crystal	case	method	remark	oxygen-17 quadrupolar coupling C_Q [MHz]
low-density non-crystalline InGaZnO4 (mass density 5.24 g/cm³)	O atom (bonded to 2 Ga and 2 Zn; 3.98 Å from the defect) at interstitial H (charge -1; as a hydroxyl; nearest metals In at 2.4 Å, In at 2.5 Å, Zn at 2.6 Å, Zn at 2.8 Å and Ga at 3.1 Å)	HSE06 on r2SCAN geometries	such values missed their lab check; a learned potential made the glass; metals trap two of the electrons, and in HSE06 such forms are almost never as stable as charge +1; includes a lasting rearrangement of the glass	2.71